## ZnNa2GeO4 [Pc]
r2SCAN meta-GGA results
E_form: -1.9 eV per atom

## CuTiP [Pnma]
r2SCAN meta-GGA results
E_form: -0.8 eV per atom

## Ga3Y2Ge3 [Amm2]
r2SCAN+rVV10 results
E_form: -0.5 eV per atom

## KNaSe2S [P21]
r2SCAN+rVV10 results
E_form: -0.9 eV per atom

## CuPt7Zr4Sc4 [P-43m]
DFT (PBEsol) results
E_form: -1.0 eV per atom

## CoNb4P [P4/mcc]
r2SCAN+rVV10 results
E_form: -0.5 eV per atom

## trisodium vanadate [P2_1]
r2SCAN meta-GGA results
E_form: -2.3 eV per atom
measured: Na3VO4 (phase not stated): formation enthalpy = -420.2 kcal/mol, or -2.278 eV/atom (298 K)

## Re12HgSr6O48 [P222]
r2SCAN meta-GGA results
E_form: -2.2 eV per atom

## TiNd2O3S2 [Immm]
r2SCAN meta-GGA results
E_form: -2.9 eV per atom

## strontium metatantalate [Pbam]
r2SCAN meta-GGA results
E_form: -3.3 eV per atom

## CdPdBa2 [Amm2]
DFT (PBE) results
E_form: -0.4 eV per atom

## Hg3TaOF5 [P1]
r2SCAN+D4 results
E_form: -2.3 eV per atom

## Li2GeWO6 [R3]
r2SCAN meta-GGA results
E_form: -2.2 eV per atom

## barium tantalum oxynitride [Pmc2_1]
r2SCAN meta-GGA results
E_form: -2.7 eV per atom

## Ta2Tl4Se11 [P-1]
r2SCAN+rVV10 results
E_form: -0.6 eV per atom

## CsC2O2 [C2/m]
r2SCAN+rVV10 results
E_form: -1.1 eV per atom